First-principles data

Crystal & Symmetry & System & Functional & Remark & Workfunction [eV] \\
\hline
VMnCoSi & F-43m & (110) surface, 5.9 Å film & optPBE-vdW & - & 4.77 \\
(110) Sr$_{4}$Ag surface & Fdd2 & slab thickness = 10.4 Å & r2SCAN & - & 2.57 \\
(010) SrPt$_{2}$InSb surface & P2$_{1}$/m & slab thickness = 9.0 Å & r²SCAN+SOC & - & 3.85 \\
(11-20) ordered YTe$_{0.5}$S$_{0.5}$ surface & R3m & slab thickness = 9.9 Å & MS-PBEl & - & 3.08 \\
SrIn5 & P6/mmm & (10-10) surface, 13.4 Å film & HSEsol & - & 4.07 \\
(100) Y$_{2}$Pd$_{2}$In surface & P4/mbm & slab thickness = 7.7 Å & optB86b-vdW & - & 3.39 \\
(11-20) Sn$_{3}$P$_{4}$ surface & R-3m & slab thickness = 6.1 Å & r2SCAN & - & 4.43 \\
(110) Ca$_{3}$Mg$_{2}$Al surface & P4/mmm & slab thickness = 5.4 Å & mTASK & - & 2.24 \\
(101) Hf$_{5}$PtZn$_{4}$ surface & P4/mmm & slab thickness = 6.5 Å & PBEsol & - & 4.21 \\
Zr5Ru & C2/m & (100) surface, 20.5 Å film & LDA & - & 3.66 \\
(110) Mg$_{4}$Pd$_{5}$Au surface & P4/mmm & slab thickness = 9.1 Å & HSE03 & - & 4.14 \\
Ba8Pt3Pd2 & C2/m & (110) surface, 22.9 Å film & BEEF-vdW & doubtful: the differences between the cells may be largely numerical noise or rounding & 2.53 \\
Ti$_{5}$WRu$_{6}$ & - & (001)-oriented film, ~13 Å thick ({110} of the parent cubic lattice), outermost Ru replaced by Ir & r2SCAN & - & 4.39 \\
(100) Sc$_{6}$Zr$_{2}$O surface & C2/m & slab thickness = 11.6 Å & r2SCAN & - & 3.37 \\
(11-20) CoPt$_{2}$Ni surface & R-3m & slab thickness = 5.3 Å & vdW-DF-cx & - & 4.90 \\
(11-20) RuCo$_{3}$Ni$_{3}$ surface & R3m & slab thickness = 6.3 Å & r2SCAN & - & 4.45 \\
LaYAu$_{4}$ & - & (101)-oriented film, about 10 Å thick, with copper in place of the outermost gold & r2SCAN & - & 3.71 \\
HfGe2BiO8 & - & (100) film, about 10 Å thick, with Se for the outermost O & HSE06 & doubtful & 6.18 \\
(11-20) Sc$_{4}$Ag$_{2}$CuAl surface & R-3m & slab thickness = 11.8 Å & PBEsol & - & 3.74 \\
(101) Ti$_{2}$Ge surface & I4/mcm & slab thickness = 11.7 Å & SCAN+rVV10 & - & 3.74 \\
(10-10) FeB$_{2}$ surface & P6$_{3}$/mmc & slab thickness = 4.8 Å & optPBE-vdW & - & 4.74 \\
(11-20) BaLaPd$_{2}$Sb$_{2}$ surface & P-3m1 & slab thickness = 6.8 Å & r²SCAN+SOC & - & 3.79 \\
(001) TaNi$_{4}$P$_{2}$ surface & P4$_{2}$/mnm & slab thickness = 7.0 Å & r2SCAN & - & 4.79 \\
CsBH$_{4}$ & - & (001)-oriented film, roughly 14 angstroms thick, using the ordered phase's crystallographic axes, outermost hydrogen atoms replaced by bromine & PBEsol & - & 2.26 \\
(110) Ti$_{2}$MoPd surface & Fm-3m & slab thickness = 11.0 Å & HSE12s & - & 4.44 \\
(100) LaCoPO surface & P4/nmm & slab thickness = 5.8 Å & PBEsol & - & 3.44 \\
TaNb2Mn3 & P4/mmm & (110) surface, 6.4 Å film & AM05 & - & 4.14 \\
Mg2Pd4AuBi & R-3m & (11-20) surface, 11.3 Å film & AM05 & - & 4.11 \\
YSc2Al & P4mm & (110) surface, 4.7 Å film & LDA & - & 2.73 \\
(110) Ta$_{4}$NbW surface & P4/mmm & slab thickness = 4.6 Å & r²SCAN+SOC & - & 4.64 \\
(11-20) BaSr$_{2}$Mg$_{2}$In$_{2}$ surface & R-3m & slab thickness = 5.2 Å & r2SCAN & - & 2.70 \\
(001) Fe$_{2}$Pd$_{6}$Ag surface & C2/m & slab thickness = 7.6 Å & PBEsol & - & 4.41 \\